Computed values

Tl2Cu2ThTe4 (space group C2/m) by HSE06 hybrid DFT => calculated energy band gap 1.04 eV
AgRhPuO6 (space group C2/c) by r2SCAN meta-GGA => calculated energy band gap 0.00 eV
K2Pu2TiS6 (space group #12) by r²SCAN+rVV10 => calculated energy band gap 0.00 eV
CaYPt10 (space group Pmmm) by r2SCAN meta-GGA => calculated energy band gap 0.00 eV
EuBiW2O9 (space group #62) by HSE06 hybrid DFT => calculated energy band gap 2.78 eV
LaYCr2O8 (space group #119) by r²SCAN+U => calculated energy band gap 0.39 eV
D019 MoRh3 (space group P63/mmc) by r2SCAN meta-GGA => calculated energy band gap 0.00 eV
TlCuTcBr6 (space group #149) by HSE06 hybrid DFT => calculated energy band gap 1.17 eV